hexagonal Co9 Mg5 P7 [P-6] (-2% uniaxial strain along [0001]) was studied in PBEsol, where its volume per atom equals 12.1 Å3/atom. delta1-MoN (-1% biaxial strain in the (10-10) plane) was studied in SevenNet-0 (machine-learned potential), where its lowest q = 0 optical phonon frequency ν_opt (minus sign if imaginary) equals 225.4 cm-1.